Simulation summary

Task: estimate the r²SCAN result for H bound to the N vacancy in tantalum nitride Ta5N6 (space group P6_3/mcm) (H coordination: 4 Ta, incl. E_f(V_N) vs. elemental N, H source: H2 gas) (remark: not checked against measurements; the real crystal is probably full of vacancies, unlike this ideal one).
Answer: solution energy without ZPE correction 2.01 eV and solution energy E_sol including zero-point energy 2.06 eV

Task: estimate the optB88-vdW//rev-vdW-DF2 result for the reaction MoF6* + B* → MoF5* + BF* on Mo(321) precovered with 16.2 B per nm² (supercell area of 1.11 nm²) (remark: the same calculation in rev-vdW-DF2 missed its lab check on clean surfaces' barriers; the search may have missed a lower arrangement of the layer).
Answer: Ea relative to separately adsorbed reactants 1.23 eV

Q: What does PBEsol on HSE06 geometries give for a Zr_Al-B_Al pair in wurtzite AlN (charge -1, spin 1, about Cs symmetry, nucleus: Al with 4 N at 1.83 to 1.92 Å, 3.45 Å from the atom with the most spin, mean of 2 alike) (remark: sensitive to the k-mesh; the isotropic part lacks core polarization)?
A: The isotropic component of the aluminum-27 hyperfine interaction is 12.2 MHz and the ²⁷Al anisotropic hyperfine constant b (A∥ = a + 2b) is 0.57 MHz.

Task: estimate the rev-vdW-DF2 result for pyridine adsorbed on bare WC(0001), ending in W (coverage 1.14 per nm², intact) (remark: the same calculation in r2SCAN+rVV10 missed its lab check).
Answer: adsorption energy E_ads (negative = exothermic) -2.83 eV

Q: What does HSE06 (partly with r2SCAN force constants) + T-matrix and Boltzmann transport give for the point defect W_In in zinc indium gallium oxide ZnInGaO4 (space group R3m) (modeled as ordered, q = +3 defects at 1E20/cm³, no phonon scattering by electrons or holes) (remark: the same calculation in r2SCAN missed its lab check on dopants that give free carriers; the defect's scattering is probably a little low; the change in the bonds probably reaches beyond the atoms calculated; the real, disordered material conducts heat much less well)?
A: The κL ∥ c at 300 K is 11.9 W/(m·K).

Q: What does transition-state theory with Eckart tunneling on r2SCAN-D4//ωB97X-D3(BJ) give for the metathesis reaction SiBr4 + SiH(CH3)3 → SiHBr3 + SiBr(CH3)3 in the gas phase (remark: not checked against measurements)?
A: The log10 k_HPL at 100 °C (k in cm³/molecule/s) is -36.2, the log10 k_HPL at 200 °C (k in cm³/molecule/s) is -31.6, the log10 k_HPL at 300 °C (k in cm³/molecule/s) is -28.6 and the log10 k_HPL at 400 °C (k in cm³/molecule/s) is -26.4.

Task: estimate the harmonic transition-state theory on r2SCAN+rVV10//rev-vdW-DF2 result for CH3OH* → CH3O* + H* on Ru(0001) precovered with 5.9 CH3/nm² (supercell area of 1.02 nm²) (remark: the same calculation in rev-vdW-DF2 missed its lab check on clean surfaces' barriers; any barrier to entering the layer is left out).
Answer: log₁₀ of the reaction probability per gas-surface collision at 300 °C, without blocking by the layer -2.6

Q: What does detailed balance with unit sticking on optB88-vdW//rev-vdW-DF2 give for Al(N(CH3)2)Cl2 adsorbate on NiAl(100) with Al termination (remark: the same calculation in rev-vdW-DF2 missed its lab check on binding energies)?
A: The log10 k_des(200 °C) in s⁻¹ is -14.7, the log10 k_des(300 °C) in s⁻¹ is -9.0 and the log10 k_des(400 °C) in s⁻¹ is -5.0.

Q: What does HSE06 give for V_Ga near the Al2O3/In0.5Ga0.5As(001) interface with As termination (8.3 Å into the In0.5Ga0.5As from interface 1, the upper As-terminated (001) face of In0.5Ga0.5As against Al2O3, site bonded to 4 As) (remark: one site in one model; the defect moves or rebonds away from this site)?
A: The total spin magnetisation in charge state +1 is 0.00 μ_B and the d(As–As), shortest across the vacancy in the +1 charge state is 2.48 angstrom.

Q: What does r2SCAN+rVV10//rev-vdW-DF2 give for the reaction Al(C2H5)3* → Al(C2H5)2* + C2H5* on Al-terminated RuAl(100) precovered with 1.9 chd per nm² (1.61 nm² cell, chd: 1,3-cyclohexadiene) (remark: the same calculation in rev-vdW-DF2 missed its lab check on clean surfaces' barriers; the barrier may be too high, as the path starts above the reactants' lowest state; the clean surface's cell may differ in width)?
A: The transition-state energy relative to that on the clean surface, both referenced to the gas phase is 0.37 eV.

Q: What does ωB97M-V/SMD//B3LYP-D4 give for the breaking of the Hf-O bond in a cluster model of HfO2, HfF3-OHf(OH)3, by aqueous H2O2 along a pathway that preserves the latter's O-O bond (3 additional explicit water molecules, 1 M etchant, pathway in which the metal first binds the incoming group) (remark: this method missed its lab check; includes the metal's uptake of water; the metal may hold too few waters; forms with a further bridge, which can be much lower, were left out)?
A: The ΔG_TS4 relative to the sum of the isolated reactants (Hf-O scission, T = 25 °C) is -81.5 kJ/mol and the ΔG of the product complex vs. separated reactants (25 °C) is -106.1 kJ/mol.

Task: estimate the harmonic transition-state theory on optB88-vdW//rev-vdW-DF2 result for *Mo(HCl)(NH) → *Mo(NH) + *HCl on β-Mo2N(001) (Mo/N-terminated) (remark: the same calculation in rev-vdW-DF2 missed its lab check on barriers).
Answer: log10 of the forward rate constant in s⁻¹ at 200 °C 9.2, log10 of the forward rate constant in s⁻¹ at 300 °C 9.7 and log10 of the forward rate constant in s⁻¹ at 400 °C 10.2

Task: estimate the transition-state theory on r2SCAN+rVV10 result for the reaction NH3(g) → NH2* + H* (dissociative adsorption; NH2 goes to the In atom and H to the P atom) at the two atoms of one dimer (bare In and bare P) on clean InP(001)-(2×4), heterodimer-terminated (cell area 2.77 nm²) (remark: this method missed its lab check on barriers).
Answer: lg(r/s⁻¹) per vacant site for reaction from the gas phase at 400 °C and 1 Torr -0.5, lg(r/s⁻¹) per vacant site for reaction from the gas phase at 550 °C and 1 Torr 0.2, lg(r/s⁻¹) per vacant site for reaction from the gas phase at 700 °C and 1 Torr 0.7, log10 k for the surface reaction of the adsorbed reactant (k in s⁻¹, 400 °C) 2.7, log10 k for the surface reaction of the adsorbed reactant (k in s⁻¹, 550 °C) 4.4 and log10 k for the surface reaction of the adsorbed reactant (k in s⁻¹, 700 °C) 5.6

Q: What does r2SCAN+rVV10 give for rock salt AlN with Be on 16.7% of the cation sites and Si on 16.7% of the cation sites (stress-free, one quasi-random Al32Be8Si8N48 cell)?
A: The effective coordination number of N is 5.5 and the mean bond length of nitrogen atoms is 1.961 angstrom.

Task: estimate the r2SCAN on r2SCAN+rVV10 geometries result for the adsorbed product of the step O-H* + Sn(NMe2)4 → O-Sn(NMe2)3* + HNMe2 on hydroxylated monoclinic HfO2(-111), with 2.3 terminal OH, 2.3 bridging OH and 2.3 H2O per nm² (coverage 0.76 per nm²) (remark: the product may have lower forms).
Answer: adsorbate-induced vacuum level shift relative to the adsorbate-free surface -0.12 eV

Q: What does optB86b-vdW on r2SCAN geometries give for the point defect Re_i in tantalum carbide TaC (space group Fm-3m) (remark: not checked against measurements)?
A: The dissolution energy of Re, referenced to bulk Re is 10.52 eV.